## low-density amorphous structure of InGaZnO4 at 5.24 grams per cubic centimetre, Zn atom (bonded to 4 O at 1.91 to 2.04 Å), defect-free, quenched sample 5
r2SCAN results
remark: such values missed their lab check; a learned potential made the glass
nuclear quadrupole coupling constant C_Q of ⁶⁷Zn: 25.0 MHz
electric field gradient asymmetry parameter: 0.49

## a-InGaZnO (In:Ga:Zn = 1:1:4), Zn atom (bonded to 4 O; 2.51 Å from the defect) at an O vacancy holding one H (charge -1; as H on metal; the missing O was bonded to 4 Zn; nearest metals Zn at 1.5 Å, Zn at 1.7 Å, In at 2.1 Å, Zn at 2.7 Å and Zn at 3.3 Å)
LAK on r2SCAN geometries results
remark: such values missed their lab check; a learned potential made the glass; it may ionize in a larger cell; metals trap two of the electrons, and in HSE06 such forms are almost never as stable as charge +1
nuclear quadrupole coupling constant C_Q of ⁶⁷Zn: 22.4 MHz

## amorphous In-Ga-Zn oxide (In:Ga:Zn = 1:2:1), Zn atom (bonded to 4 O; to 5 O without the defect; 2.59 Å from the defect) at an O vacancy holding one H (charge +1; as H on metal; the missing O was bonded to 1 In, 2 Ga and 1 Zn; nearest metals Ga at 1.8 Å, In at 2.0 Å, Ga at 2.5 Å, Zn at 2.6 Å and Ga at 3.7 Å)
LAK on r2SCAN geometries results
remark: such values missed their lab check; a learned potential made the glass; the sign means little, as η is near 1
nuclear quadrupole coupling constant C_Q of ⁶⁷Zn: 14.3 MHz

## amorphous indium zinc oxide with an atomic In:Zn ratio of 2:1, Zn atom (bonded to 4 O; 3.02 Å from the defect) at an O vacancy holding two H (charge 0; as two H on metals; the missing O was bonded to 2 In and 2 Zn; nearest metals In at 2.1 Å, Zn at 2.2 Å, Zn at 2.3 Å, In at 2.3 Å and Zn at 3.3 Å)
r2SCAN results
remark: such values missed their lab check; a learned potential made the glass; the sign means little, as η is near 1
nuclear quadrupole coupling constant C_Q of ⁶⁷Zn: -20.7 MHz
electric field gradient asymmetry parameter: 0.90

## a-InGaZnO (In:Ga:Zn = 1:3:2), Zn atom (bonded to 5 O; 3.95 Å from the defect) at an O vacancy (charge 0; the missing O was bonded to 2 In, 1 Ga and 1 Zn; nearest metals In at 1.4 Å, Ga at 1.6 Å, In at 2.5 Å, Zn at 2.6 Å and Ga at 3.7 Å)
HSE06 on r2SCAN geometries results
remark: such values missed their lab check; a learned potential made the glass; the sign means little, as η is near 1
nuclear quadrupole coupling constant C_Q of ⁶⁷Zn: 8.2 MHz

## a-InGaZnO (In:Ga:Zn = 5:1:3), Zn atom (bonded to 4 O at 1.94 to 1.98 Å), defect-free, quenched sample 4
LAK on r2SCAN geometries results
remark: such values missed their lab check; a learned potential made the glass
nuclear quadrupole coupling constant C_Q of ⁶⁷Zn: 17.0 MHz

## amorphous indium zinc oxide with an atomic In:Zn ratio of 1:1, Zn atom (bonded to 4 O; 3.92 Å from the defect) at interstitial H (charge -1; as a hydroxyl; nearest metals In at 2.3 Å, In at 2.7 Å, Zn at 2.8 Å, In at 2.8 Å and Zn at 3.0 Å)
r2SCAN results
remark: such values missed their lab check; a learned potential made the glass; it may ionize in a larger cell; metals trap two of the electrons, and in HSE06 such forms are almost never as stable as charge +1; includes a lasting rearrangement of the glass
nuclear quadrupole coupling constant C_Q of ⁶⁷Zn: -28.4 MHz
electric field gradient asymmetry parameter: 0.87

## amorphous Ga-Zn oxide (Ga:Zn = 1:5), Zn atom (bonded to 4 O at 1.89 to 2.10 Å) (the higher in coupling of 2 such), defect-free, quenched sample 2
LAK on r2SCAN geometries results
remark: such values missed their lab check; a learned potential made the glass
nuclear quadrupole coupling constant C_Q of ⁶⁷Zn: 26.8 MHz

## amorphous In-Ga-Zn oxide (In:Ga:Zn = 1:1:2), Zn atom (bonded to 4 O; 3.02 Å from the defect) at an O vacancy (charge 0; the missing O was bonded to 2 In and 2 Zn; nearest metals Zn at 1.7 Å, In at 2.2 Å, In at 2.6 Å, Zn at 3.0 Å and Ga at 3.1 Å)
HSE06 on r2SCAN geometries results
remark: such values missed their lab check; a learned potential made the glass
nuclear quadrupole coupling constant C_Q of ⁶⁷Zn: 24.4 MHz

## amorphous In-Ga-Zn oxide (In:Ga:Zn = 3:1:1), Zn atom (bonded to 4 O at 1.91 to 2.03 Å) (the higher in coupling of 2 such), defect-free, quenched sample 1
LAK on r2SCAN geometries results
remark: such values missed their lab check; a learned potential made the glass; the sign means little, as η is near 1
nuclear quadrupole coupling constant C_Q of ⁶⁷Zn: -15.7 MHz

## amorphous In-Ga-Zn oxide (In:Ga:Zn = 4:2:3), Zn atom (bonded to 5 O at 1.92 to 2.38 Å), defect-free, quenched sample 6
r2SCAN with semicore states results
remark: such values missed their lab check; a learned potential made the glass
nuclear quadrupole coupling constant C_Q of ⁶⁷Zn: -14.0 MHz

## amorphous In-Ga-Zn oxide (In:Ga:Zn = 3:1:2), Zn atom (bonded to 4 O; 3.55 Å from the defect) at an O vacancy (charge +2; the missing O was bonded to 3 In; nearest metals In at 2.1 Å, In at 2.2 Å, In at 2.6 Å, In at 2.7 Å and Zn at 3.6 Å)
HSE06 on r2SCAN geometries results
remark: such values missed their lab check; a learned potential made the glass
nuclear quadrupole coupling constant C_Q of ⁶⁷Zn: 24.9 MHz

## amorphous indium zinc oxide with an atomic In:Zn ratio of 1:3, Zn atom (bonded to 4 O; 2.91 Å from the defect) at interstitial H (charge -1; as a hydroxyl; nearest metals Zn at 2.3 Å, Zn at 2.4 Å, Zn at 2.5 Å, Zn at 2.7 Å and Zn at 2.9 Å)
HSE06 on r2SCAN geometries results
remark: such values missed their lab check; a learned potential made the glass; it may ionize in a larger cell; metals trap two of the electrons, and in HSE06 such forms are almost never as stable as charge +1; includes a lasting rearrangement of the glass
nuclear quadrupole coupling constant C_Q of ⁶⁷Zn: 27.5 MHz

## a-InGaZnO (In:Ga:Zn = 1:3:6), Zn atom (bonded to 4 O; 2.66 Å from the defect) at interstitial H (charge -1; as a hydroxyl; nearest metals Zn at 2.4 Å, Zn at 2.4 Å, Zn at 2.6 Å, Zn at 2.7 Å and In at 2.7 Å)
HSE06 on r2SCAN geometries results
remark: such values missed their lab check; a learned potential made the glass; it may ionize in a larger cell; metals trap two of the electrons, and in HSE06 such forms are almost never as stable as charge +1
nuclear quadrupole coupling constant C_Q of ⁶⁷Zn: 19.2 MHz

## a-InGaZnO (In:Ga:Zn = 2:1:1), Zn atom (bonded to 4 O; 3.65 Å from the defect) at an O vacancy holding one H (charge -1; as H on metal; the missing O was bonded to 3 In and 1 Zn; nearest metals Zn at 1.9 Å, In at 2.2 Å, In at 2.2 Å, In at 2.8 Å and Zn at 3.5 Å)
HSE06 on r2SCAN geometries results
remark: such values missed their lab check; a learned potential made the glass; it may ionize in a larger cell; metals trap two of the electrons, and in HSE06 such forms are almost never as stable as charge +1
nuclear quadrupole coupling constant C_Q of ⁶⁷Zn: 24.7 MHz